formula	space group	system	method	Bader charge of the Y atom in charge state 0 [e]
Dy2O3	Ia-3	Y on Dy's site, on the 8a site with 6 O neighbours at a mean 2.28 Å	r²SCAN	2.22